First-principles data

* WSe<sub>2</sub> (2H, freestanding monolayer) with an in-plane pair of adjacent V_Se defects: HSE06 (remark: such values missed their lab check) transition level above valence band (0/-1) 1.54 eV, transition level below conduction band (0/-1) 0.53 eV, transition level relative to the vacuum level (0/-1) -3.93 eV, transition level above valence band (-1/-2) 2.33 eV, transition level below conduction band (-1/-2) -0.25 eV, transition level relative to the vacuum level (-1/-2) -3.15 eV
* free-standing pristine h-BN monolayer with one Ga adatom, at the highest point of the minimum-energy path through the sheet: r2SCAN+rVV10 distance from the sheet's mid-plane 0.90 Å, Bader charge of Ga 1.09 e, Hirshfeld moment of Ga 0.16 μB, net spin moment 1 μB, shortest Ga-N distance 1.91 Å, shortest Ga-B distance 1.99 Å
* short-circuited W(110)/Pca2_1-Hf<sub>0.5</sub>Zr<sub>0.5</sub>O<sub>2</sub>(001)/W(110) heterostructure, 8 cation planes thick, ordered alloy, bcc W strained to fit the film, abrupt single-domain model, polarization counted from cubic fluorite, with 1/2 O removed and 1/2 F added for each outermost cation at its top interface, polarized toward the top interface, planes counted from the interface that the polarization points away from: r2SCAN+rVV10 (remark: not checked against measurements) density of states at the Fermi level in cation plane 1 0.090 per eV per cation, density of states at the Fermi level in cation plane 2 0.0050 per eV per cation, density of states at the Fermi level in cation plane 3 0.00027 per eV per cation, density of states at the Fermi level in cation plane 4 2.1e-05 per eV per cation, density of states at the Fermi level in cation plane 5 4.8e-05 per eV per cation, density of states at the Fermi level in cation plane 6 0.00060 per eV per cation
* gaseous Ge(OH)4, name: tetrahydroxygermane: ωB97X-D3(BJ) Hirshfeld charge on the Ge atom 0.64 e, Hirshfeld charge on each hydroxo ligand -0.16 e
* Zr<sub>5</sub>Ir<sub>3</sub> in No. 193, at the r2SCAN equilibrium geometry: HSE06 mean Fermi velocity 3.18 ×10⁵ m/s
* amorphous InGaZnO_x (In/Ga/Zn molar ratio 4/2/3), O atom (neighbours Ga at 1.81 Å (which has 4 O), Zn at 2.05 Å (4 O), In at 2.14 Å (6 O)), pristine structure from quench run 4, 1 eV line broadening, absolute energy scale set by the measured peak of ZnO: LAK with a full core hole on r2SCAN geometries (remark: not checked against measurements; a learned potential made the glass) peak cross-section of the O K-edge absorption (1st of 4 peaks) 1.07 Mb, peak cross-section of the O K-edge absorption (2nd of 4 peaks) 0.76 Mb, peak cross-section of the O K-edge absorption (3rd of 4 peaks) 0.50 Mb, peak cross-section of the O K-edge absorption (4th of 4 peaks) 0.45 Mb
* SiBr<sub>4</sub> on the hydroxylated (-111) facet of monoclinic-phase HfO<sub>2</sub> bearing both terminal (2.3 nm⁻²) and bridging (2.3 nm⁻²) OH, non-dissociative adsorption, θ = 0.76 nm⁻²: RPBE-D3//r2SCAN+rVV10 (remark: not checked against measurements; partly dissociated, with a bond stretched by over 18%; distant slab atoms move, so it may depend on the cell's size; at best metastable, as a reacted form is lower in r2SCAN+rVV10) adsorption energy (negative if bound) -0.89 eV
* ScAl in No. 221, interstitial O (O<sub>i</sub>): LAK + defect scattering theory (remark: not checked against measurements) residual resistivity in the dilute limit 9.47 μΩ cm per at.%
* gas-phase EI fragmentation pathway GaH<sub>3</sub>(AsH<sub>3</sub>) + e⁻ → GaH<sub>2</sub>(AsH<sub>3</sub>) + H⁺ + 2e⁻: B2GP-PLYP-D3(BJ)//ωB97X-D3(BJ) (remark: not checked against measurements) thermochemical threshold energy at 0 K 16.96 eV
* RhAl in Pm-3m, interstitial B, most stable site, B next to 2 Rh and 4 Al, B taken from B2H6 with release of H2: RPBE on rescaled r2SCAN geometries (remark: not checked against measurements) solution energy (without zero-point energy) 3.71 eV, solution energy (with zero-point energy from r2SCAN) 3.41 eV
* the gas-phase reaction CoI2 + SiH4 → CoHI + SiH3I: transition-state theory on r2SCAN-D4//PBE0-D3(BJ) (remark: not checked against measurements; the saddle lies below the separated products; spin-orbit coupling is treated only roughly; oxidative addition wasn't searched) log10 of the rate per molecule in s⁻¹ under 100 Pa of the co-reactant (200 °C) -4.5, log10 of the rate per molecule in s⁻¹ under 100 Pa of the co-reactant (300 °C) -2.4, log10 of the rate per molecule in s⁻¹ under 100 Pa of the co-reactant (400 °C) -1.4
* host-network oxygen near the interface of a-InGaZnO<sub>4</sub> covered by a-HfO<sub>2</sub>, 5.6 Å into the amorphous HfO2 from interface 2, total charge +1, reaction: among the atoms of O-H, a step that breaks O-H and forms Zn-O, Hf-O, Hf-H and O-H: HSE06 (remark: one path at one site in one model; not checked against measurements) reaction energy (final less initial state) -0.43 eV
* aluminum nitride in No. 186, ordered alloy formed by replacing 1 out of every 8 Al atoms with Ga, wurtzite phase, neutral Al<sub>7</sub>GaN<sub>8</sub> cell with P3m1 symmetry, under uniaxial tensile stress in the [0001] direction: PBEsol true tensile stress (at 15% tensile strain) 39.8 GPa, true tensile stress (at 17.5% tensile strain) 38.8 GPa
* one Pd atom on free-standing pristine monolayer 1T-HfS2: r2SCAN+rVV10 (remark: not checked against measurements; may not be converged) barrier to pass through the sheet from where it lands 2.85 eV
* LiRh<sub>3</sub> in No. 44, lattice constants a < c < b: RPBE + Boltzmann transport with electron-phonon scattering (remark: the same calculation in r2SCAN missed its lab check on Hall coefficients for a constant mean free path; so anisotropic that a polycrystal's value can lie far from the mean) ordinary weak-field Hall coefficient at 295 K (negative if electron-like) (field along a) 1.06 ×10⁻¹⁰ m³/C, ordinary weak-field Hall coefficient at 295 K (negative if electron-like) (field along b) 1.37 ×10⁻¹⁰ m³/C, ordinary weak-field Hall coefficient at 295 K (negative if electron-like) (field along c) 1.76 ×10⁻¹⁰ m³/C, ordinary weak-field Hall coefficient at 295 K (negative if electron-like) (averaged over directions) 1.40 ×10⁻¹⁰ m³/C, phonon-limited Hall mobility at 295 K (from the means over directions) 11 cm²/(V s)
* an isolated pair of neutral Nb and In atoms, lowest electronic state found, spin-unrestricted: scalar-relativistic r2SCAN net number of unpaired spins (1 Å apart) 2, net number of unpaired spins (1.1 Å apart) 2, net number of unpaired spins (1.2 Å apart) 2, net number of unpaired spins (1.3 Å apart) 2, net number of unpaired spins (1.4 Å apart) 2, net number of unpaired spins (1.5 Å apart) 2